First-principles data

r2SCAN+rVV10 gives P42/nmc tetragonal ZrO2, Sb on 6.25% of cation sites, compensating O vacancies on 1.56% of O sites (fully relaxed Zr30Sb2O63 supercell, one special quasi-random structure) a mean Bader charge of Sb of 2.01 e, a mean Bader charge of Zr of 2.69 e and a mean Bader charge of O of -1.35 e.